slab model of the monoclinic ZrO$_2$ (111) surface (P21/c, free-standing, 6 cation layers), no adsorbates, 1 Ge_Zr per 49 Å² supercell, dopants in the second cation plane
functional: r2SCAN on r2SCAN+rVV10 geometries
remark: the same calculation in r2SCAN+rVV10 missed its lab check
Ge dopant segregation energy referenced to the mid-film position, negative for favorable segregation: -0.379 eV per Ge